DFT results

Task: estimate the r2SCAN + one-dimensional multiphonon theory with HSE06 coupling result for B_i in monoclinic hafnium oxide (P21/c) (total magnetic moment 1 μB for q = +2 and 0 μB for q = +1, metastable configuration at q = +2) (remark: one charge is never the lowest (negative U); other routes probably dominate; such values missed their lab check badly, and real capture can be far faster).
Answer: direct multiphonon-emission cross section for conduction-band electron capture at 300 K, q = +2 2.2e-15 cm²

Task: estimate the HISS + one-dimensional multiphonon theory with HSE06 coupling result for Pt_i in 4H-silicon carbide (total magnetic moment 0 μB for q = +2 and 1 μB for q = +1) (remark: from an extrapolated curve; such values missed their lab check badly, and real capture can be far faster).
Answer: hole capture cross section by direct multiphonon emission at 300 K for the defect in charge state +1 2.2e-17 cm²

Q: What does r2SCAN + one-dimensional multiphonon theory with HSE06 coupling give for Mn_i in silicon (Si) (total magnetic moment 4 μB for q = +1 and 3 μB for q = 0) (remark: from an extrapolated curve; other routes probably dominate; such values missed their lab check badly, and real capture can be far faster)?
A: The hole capture cross section by direct multiphonon emission at 300 K for the defect in charge state 0 is 6.9e-21 cm².

Task: estimate the HSE06 + one-dimensional multiphonon theory result for Pt_i in quartz (silica) (P3221) (total magnetic moment 1 μB for q = +1 and 0 μB for q = 0) (remark: depends on where the coupling is taken; such values missed their lab check badly, and real capture can be far faster).
Answer: hole capture cross section by direct multiphonon emission at 300 K for the defect in charge state 0 5.2e-22 cm², hole capture cross section by direct multiphonon emission at 150 K for the defect in charge state 0 2e-22 cm², hole capture cross section by direct multiphonon emission at 450 K for the defect in charge state 0 1.6e-21 cm², nonradiative hole capture coefficient at 300 K, direct multiphonon emission, for a centre initially in charge state 0 3e-15 cm³/s and apparent activation energy Eσ for hole capture at charge 0, from the cross-section near 300 K 0.06 eV

Q: What does HISS + one-dimensional multiphonon theory with HSE06 coupling give for V_O in monoclinic zirconia (O site, CN = 3 (Zr), d_avg = 2.09 Å, M = 1 μB (q = +1), 0 μB (q = 0), metastable at q = 0) (remark: other routes probably dominate; such values missed their lab check badly, and real capture can be far faster)?
A: The direct multiphonon-emission cross section for conduction-band electron capture at 300 K, q = +1 is 3.3e-15 cm².

Task: estimate the HSE06 + one-dimensional multiphonon theory result for Ni_Si in zinc-blende Si0.5Ge0.5 (chemically ordered alloy, total spin moment of 1 μ_B in the -1 charge state and 2 μ_B in the -2 charge state) (remark: the spin is unsure; other routes probably dominate; such values missed their lab check badly, and real capture can be far faster).
Answer: direct multiphonon-emission cross section for conduction-band electron capture at 300 K, q = -1 5.9e-20 cm², direct multiphonon-emission cross section for conduction-band electron capture at 150 K, q = -1 2.1e-22 cm², direct multiphonon-emission cross section for conduction-band electron capture at 450 K, q = -1 8.7e-19 cm², Cn (300 K, direct multiphonon capture, defect charge q = -1 before capture) 1.2e-12 cm³/s and activation energy of the electron capture cross-section near 300 K, charge state -1 0.19 eV

Q: What does r2SCAN + one-dimensional multiphonon theory with HSE06 coupling give for Fe_Ga in beta-gallium oxide (C2/m) (6-fold O-coordinated Ga site, mean distance 2.00 Å, total magnetic moment 4 μB for q = +1 and 5 μB for q = 0) (remark: the spin is unsure; other routes probably dominate; such values missed their lab check badly, and real capture can be far faster)?
A: The direct multiphonon-emission cross section for conduction-band electron capture at 300 K, q = +1 is 2.6e-22 cm².

Q: What does HSE06 + one-dimensional multiphonon theory give for Ti_Si in beta-silicon nitride (total magnetic moment 0 μB for q = 0 and 1 μB for q = -1) (remark: such values missed their lab check badly, and real capture can be far faster)?
A: The direct multiphonon-emission cross section for conduction-band electron capture at 300 K, q = 0 is 1.8e-18 cm², the direct multiphonon-emission cross section for conduction-band electron capture at 150 K, q = 0 is 1.7e-18 cm², the direct multiphonon-emission cross section for conduction-band electron capture at 450 K, q = 0 is 3.2e-18 cm², the Cn (300 K, direct multiphonon capture, defect charge q = 0 before capture) is 2.5e-11 cm³/s and the activation energy of the electron capture cross-section near 300 K, charge state 0 is 0.02 eV.

Q: What does DD-r2SCAN + one-dimensional multiphonon theory with HSE06 coupling give for W_In in IGZO (InGaZnO4) (P2/m) (cations ordered, In site, first shell of 6 O with mean distance 2.19 Å, m_tot = 0 μB at q = +3 and 1 μB at q = +2) (remark: from an extrapolated curve; near or past the s-wave limit, so it only shows fast capture; such values missed their lab check badly, and real capture can be far faster)?
A: The direct multiphonon-emission cross section for conduction-band electron capture at 300 K, q = +3 is 2.1e-13 cm².

Task: estimate the HISS + one-dimensional multiphonon theory with HSE06 coupling result for Pt_Ga in gallium nitride (GaN) (total magnetic moment 2 μB for q = +1 and 3 μB for q = 0) (remark: from an extrapolated curve; such values missed their lab check badly, and real capture can be far faster).
Answer: hole capture cross section by direct multiphonon emission at 300 K for the defect in charge state 0 3.8e-18 cm²

Q: What does HSE06 + one-dimensional multiphonon theory give for S_O in α-alumina (total magnetic moment 1 μB for q = +1 and 0 μB for q = 0) (remark: one charge is never the lowest (negative U); such values missed their lab check badly, and real capture can be far faster)?
A: The hole capture cross section by direct multiphonon emission at 300 K for the defect in charge state 0 is 4.9e-16 cm², the hole capture cross section by direct multiphonon emission at 150 K for the defect in charge state 0 is 6.2e-16 cm², the hole capture cross section by direct multiphonon emission at 450 K for the defect in charge state 0 is 4.8e-16 cm², the nonradiative hole capture coefficient at 300 K, direct multiphonon emission, for a centre initially in charge state 0 is 3.9e-09 cm³/s and the apparent activation energy Eσ for hole capture at charge 0, from the cross-section near 300 K is 0.00 eV.

Q: What does HSE06 + one-dimensional multiphonon theory give for the H_i–Sn_Ge complex in germanium (Ge) (total magnetic moment 1 μB for q = 0 and 0 μB for q = -1) (remark: one charge is never the lowest (negative U); from an extrapolated curve; near or past the s-wave limit, so it only shows fast capture; such values missed their lab check badly, and real capture can be far faster)?
A: The hole capture cross section by direct multiphonon emission at 300 K for the defect in charge state -1 is 4.6e-14 cm², the hole capture cross section by direct multiphonon emission at 150 K for the defect in charge state -1 is 2.3e-14 cm², the hole capture cross section by direct multiphonon emission at 450 K for the defect in charge state -1 is 5.3e-14 cm², the nonradiative hole capture coefficient at 300 K, direct multiphonon emission, for a centre initially in charge state -1 is 8.7e-07 cm³/s and the apparent activation energy Eσ for hole capture at charge -1, from the cross-section near 300 K is 0.02 eV.